Calculated properties

compound & space group & case & functional & remark & result \\
\hline
Pd$_{3}$Co & P6$_{3}$/mmc, hexagonal & -0.75% biaxial strain in the (0001) plane & PBEsol+DMFT & - & largest long-lived d-shell local moment in the paramagnetic state 1.861 Bohr magnetons; maximum short-time (τ = 0) d-shell moment 2.005 Bohr magnetons \\
Ni$_{2}$MnGa & I4/mmm, tetragonal & at 15 GPa & PBEsol+DMFT & - & largest long-lived d-shell local moment in the paramagnetic state 3.158 Bohr magnetons; maximum short-time (τ = 0) d-shell moment 3.386 Bohr magnetons \\
W$_{5}$Mo & P4/mmm, tetragonal & - & PBEsol+DMFT & - & largest long-lived d-shell local moment in the paramagnetic state 0.037 Bohr magnetons; maximum short-time (τ = 0) d-shell moment 1.716 Bohr magnetons; quasiparticle mass renormalization 1.018 \\
MoVSeTe3 & P3m1 & - & PBEsol+DMFT & - & largest long-lived d-shell local moment in the paramagnetic state 0.820 Bohr magnetons; maximum short-time (τ = 0) d-shell moment 2.010 Bohr magnetons; quasiparticle mass renormalization 1.780 \\
ZnNi$_{5}$ & R32, rhombohedral & - & PBEsol+DMFT & - & largest long-lived d-shell local moment in the paramagnetic state 0.261 Bohr magnetons; maximum short-time (τ = 0) d-shell moment 1.016 Bohr magnetons; quasiparticle mass renormalization 2.123 \\
CaMnSb$_{2}$ & P4/nmm, tetragonal & +1.5% biaxial strain in the (001) plane & PBEsol+DMFT & - & largest long-lived d-shell local moment in the paramagnetic state 4.665 Bohr magnetons; maximum short-time (τ = 0) d-shell moment 4.704 Bohr magnetons \\
Cr3NiP4 & P-1 & - & PBEsol+DMFT & not the ground state & largest long-lived d-shell local moment in the paramagnetic state 1.172 Bohr magnetons; maximum short-time (τ = 0) d-shell moment 2.194 Bohr magnetons; quasiparticle mass renormalization 1.946 \\
Fe$_{3}$CuN & Pm-3m, cubic & - & PBEsol+DMFT & - & largest long-lived d-shell local moment in the paramagnetic state 1.743 Bohr magnetons; maximum short-time (τ = 0) d-shell moment 2.343 Bohr magnetons; quasiparticle mass renormalization 4.440 \\
HfNbSe$_{4}$ & P-3m1, trigonal & - & PBEsol+DMFT & - & largest long-lived d-shell local moment in the paramagnetic state 0.240 Bohr magnetons; maximum short-time (τ = 0) d-shell moment 1.718 Bohr magnetons; quasiparticle mass renormalization 1.176 \\
SrTi$_{2}$HfO$_{6}$ & P-6m2, hexagonal & on the lattice of SrAl2HfO6 & PBEsol+DMFT & - & largest long-lived d-shell local moment in the paramagnetic state 0.967 Bohr magnetons; maximum short-time (τ = 0) d-shell moment 1.322 Bohr magnetons \\
Pd$_{4}$CdO$_{8}$ & R-3m, rhombohedral & - & PBEsol+DMFT & - & largest long-lived d-shell local moment in the paramagnetic state 1.577 Bohr magnetons; maximum short-time (τ = 0) d-shell moment 1.688 Bohr magnetons \\
ScRh & P4/mmm, tetragonal & - & PBEsol+DMFT & - & largest long-lived d-shell local moment in the paramagnetic state 0.044 Bohr magnetons; maximum short-time (τ = 0) d-shell moment 1.175 Bohr magnetons; quasiparticle mass renormalization 1.057 \\